Zr3S3Se2Te (space group No. 8), biaxial ε∥ = -1.5%, (001) plane / r2SCAN+D3(BJ) / DOS within ~0.2 eV of EF: 0.084 states/eV per atom / strain energy per atom: 5.130 meV atom⁻¹ / mean biaxial stress (tension positive): -2.093 GPa
Ca4TeO3 (space group No. 221) / r2SCAN meta-GGA / formation enthalpy: -2.2 eV per atom
Mg3NbN3 (space group No. 63) / r2SCAN meta-GGA / formation enthalpy: -0.9 eV per atom
SrSiF (space group No. 166) / SOGGA11 (remark: doubtful: it relaxed to a cell whose proportions differ from the given one's by over 8%) / isotropic aggregate VS: 2.689 km s⁻¹ / Debye temperature ΘD from the average sound velocity: 309.4 K